formula & space group & system & theory & result \\
\hline
PbSi2 & C2/m & -0.8% biaxial strain in the (001) plane & GGA-PBE & longest Pb–X distance (X = first-shell neighbor) 2.970 Å; εzz (z normal to the (001) plane) 0.612 % \\
Cs2PbCdBr6 & Pmm2, #25 & - & DFT-LDA & longest Pb–X distance (X = first-shell neighbor) 2.912 Å \\